wurtzite ZnS in P6_3mc, #186; DFT (PBEsol); E − E(R3m) 2.01 meV per atom
VNbC2 in P-6m2; SevenNet-l3i5 (machine-learned potential); Hill-averaged shear modulus GH 68.03 GPa; isotropic Young's modulus in the Voigt–Reuss–Hill (VRH) scheme 186.8 GPa; elastic stiffness constant C11 367.1 GPa; elastic stiffness constant C12 329.4 GPa; elastic stiffness constant C13 37.63 GPa; elastic stiffness constant C33 657.2 GPa